{"formula": "amorphous HfO2 with 6.7 OH per nm²", "case": "reaction O-[C3H9Si]* + Hf(OiPr)4 → O-Hf(OiPr)3* + [C3H9Si]OiPr (Hf(OiPr)4 = tetraisopropoxohafnium) at a full inhibitor layer of (dimethylamino)trimethylsilane (bound by SiMe3(NMe2) + H* → SiC3H9* + C2H7N; 2.5 per nm²), 1.19 nm² cell, gas at 10 Pa", "xc": "transition-state theory on rev-vdW-DF2//r2SCAN+rVV10", "remark": "not checked against measurements; crowded by its periodic images; one patch of a glass that a learned potential made; with estimated vibrations", "base-10 logarithm of the unimolecular rate constant from the adsorbed state in s⁻¹ at 250 °C": -4.1}